DFT results

PBEsol run on Ba2 Fe1 O6 Ti1 [Fm-3m], molybdenum incorporated on the titanium sublattice, on 1 of 4 sublattice sites finished: density of states within about 0.4 eV of the Fermi energy = 0.270 states/eV per atom, degree of spin polarisation around EF = 7.45 %, total spin moment ms of the cell = 16.58 Bohr magnetons, largest single-site spin moment (m_max) = 3.314 Bohr magnetons
rev-vdW-DF2 run on Hf2 N3 Sc1 [P-3m1] (remark: doubtful: it includes the strain energy of another functional's geometry) finished: ΔEf = -2.2 eV atom⁻¹
r2SCAN run on Pt5 Se8 Te2 [P-1] finished: density of states within about 0.4 eV of the Fermi energy = 0.263 states/eV per atom
r2SCAN run on Cu1 Mo2 Ni2 Pt6 W1 [Cmmm] finished: ΔEf = -0.2 eV atom⁻¹
r²SCAN+SOC run on P1 Pb3 Zr5 [P63/mcm], neutral zirconium vacancy (8-fold site), 36-atom host supercell finished: density of states within about 0.4 eV of the Fermi energy = 0.564 states/eV per atom
HSE06+D3(BJ) run on In1 S6 Sb3 [P21/m], ultrathin sheet, 1L finished: calculated smallest direct gap = 2.004 eV
PBEsol run on (001) In6 Ni1 Rh5 surface [P2/m], slab thickness = 20.5 Å finished: density of states within about 0.2 eV of the Fermi energy = 0.444 states/eV per atom
TPSS run on N2 Y1 Zr1 [P4/mmm] finished: density of states within about 0.4 eV of the Fermi energy = 0.237 states/eV per atom